Calculations on the point defect P_O in alpha-quartz silicon dioxide in P3221, #154 with HSE06 hybrid DFT (remark: not checked against measurements) yield a zero-phonon line energy E_ZPL for capture of a hole by the defect with charge -1 of 4.90 eV, a reorganisation energy λ for hole capture by a centre of charge -1 of 1.05 eV, a mean energy of the phonons coupled to hole capture by a centre of charge -1 of 90 meV, a lower bound on the HR factor for hole capture at charge -1 of 11.6, a classical barrier height Eb for nonradiative h⁺ capture at q = -1 of 3.55 eV and a luminescence peak if a centre of charge -1 captures a hole radiatively of 3.85 eV.
Calculations on the aqueous conversion of [MoO(OH)2(H2O)3]⁺ (distorted octahedral, doublet) to [MoO(OH)2(H2O)2]⁺ (square pyramidal, doublet) (balanced by liquid water) with LC-ωPBE-D3(BJ)/SMD//B3LYP-D4 with no outer waters (remark: not checked against measurements) yield a standard ΔG at 25 °C of 7.2 kJ/mol.
With r²SCAN+rVV10, we obtain for the etch step *Cu + *Br → CuBr(g) (the Cu is an adatom, and takes Br from the terrace) on Cu(100) with 1.0 Br per nm² on its terrace (1.01 nm² cell) a ΔZPE of the barrier of 0.00 eV and a ΔZPE of reaction with the products at infinite separation of -0.02 eV.
Calculations on a Zn atom (neighbours O at 1.96, 2.02 and 2.04 Å; nearest metal Zn at 2.78 Å; 1.72 Å from the defect) with the most spin in its sphere at an O vacancy (charge +1; the missing O was bonded to 1 In and 2 Zn; nearest metals Zn at 1.7 Å, Zn at 1.9 Å, In at 2.4 Å, In at 3.4 Å and Zn at 3.6 Å) in amorphous In-Zn oxide (In:Zn = 1:1) with HSE06 on r²SCAN geometries (remark: a learned potential made the glass; it may ionize in a larger cell; this form is never the stable one in HSE06) yield a s contribution to the local spin moment in the PAW sphere of 0.090 electrons, a l = 1 projected spin population in the atom's PAW augmentation sphere of 0.066 electrons and a d-orbital spin population in the atom's PAW sphere of -0.003 electrons.
Calculations on NdLuO3 perovskite (stress-free, space group Pnma) with r²SCAN+rVV10 (remark: not checked against measurements; 4f levels left out) yield a VBM O fraction of 0.91, a VBM Lu fraction of 0.08, a normalised weight w_Nd at the conduction band edge of 0.67, a normalised weight w_Lu at the conduction band edge of 0.23 and a normalised weight w_O at the conduction band edge of 0.10.
Calculations on an In atom (bonded to 5 O; 3.28 Å from the defect) at an O vacancy holding two H (charge +2; as one H on metal and a hydroxyl; the missing O was bonded to 3 In and 1 Zn; nearest metals In at 2.1 Å, In at 2.1 Å, In at 2.6 Å, Zn at 2.7 Å and Ga at 3.2 Å) in melt-quenched amorphous InGaZnO4 (quench rate 3 K/ps) with LAK on r²SCAN geometries (remark: such values missed their lab check, which had only other elements; a learned potential made the glass) yield a ¹¹⁵In quadrupole coupling C_Q (eQV_zz/h) of -128 MHz.
Calculations on the reaction [CHO2]* + MoCl5 → Cl* + [CHO2]MoCl4* at a full inhibitor layer of HCOOH (bound by HCOOH + OH* → CHO2* + H2O; 4.5 per nm²) on amorphous Al2O3 surface bearing 7.2 OH groups per nm² (1.11 nm² cell) with HSE06-D3(BJ)//r²SCAN+rVV10 (remark: not checked against measurements; an unconfirmed saddle; one patch of a glass that a learned potential made; the slab has a lower form) yield a ΔE‡ relative to the separated reactants of -0.20 eV and a surface reaction barrier starting from the adsorbed state of 1.27 eV.
With one-shot HSE06 on r²SCAN+rVV10 orbitals and geometries, we obtain for a slab model of the tetragonal ZrO2 (112) surface (P42/nmc, free-standing, 8 cation layers) (indexed on a 3.6 × 3.6 × 5.2 Å cell, at +1.5% biaxial strain, bare) (remark: not checked against measurements) a relative energy of the identically strained bulk counterpart (unstrained monoclinic P21/c bulk taken as zero) of 112.3 meV per cation.
Calculations on WO* → W* + O* on Si-terminated tetragonal WSi2(112) with RPBE//rev-vdW-DF2 (remark: this method puts whole depositions too far uphill; the surface itself rearranges) yield a ΔEr (each adsorbed species calculated separately) of 1.21 eV.
Calculations on the point defect Pd_Hf in m-hafnia (net spin 0 μB at charge -2 and 1 μB at charge -3) with r²SCAN + one-dimensional multiphonon theory with HSE06 coupling (remark: other routes probably dominate; such values missed their lab check badly, and real capture can be far faster) yield a σn (direct multiphonon, 300 K, q = -2) of 7.6e-22 cm².
Calculations on Al_4 on clean InP(110) (lowest form found, unreacted with the surface) with HSE06+D3(BJ)//r²SCAN+rVV10 (remark: the same calculation in r2SCAN+rVV10 missed its lab check; may include a change of the surface itself; rests on an intact structure that is metastable against reacting with the surface; the flat form isn't level) yield an Eb = [n E_adatom/slab − E_cluster/slab − (n − 1) E_slab]/n of 0.53 eV, an average binding energy per atom of the supported cluster, free-atom reference (positive = bound) of 3.06 eV and a fragmentation energy into adsorbed clusters of 2 and 2 atoms of 1.46 eV.
With LAK on r²SCAN geometries, we obtain for an O atom (bonded to 2 Ga and 1 Zn at 1.87 to 2.05 Å) in amorphous In-Ga-Zn oxide (In:Ga:Zn = 2:1:2) (defect-free, quenched sample 2) (remark: such values missed their lab check; a learned potential made the glass) a NQCC C_Q for ¹⁷O of 4.12 MHz.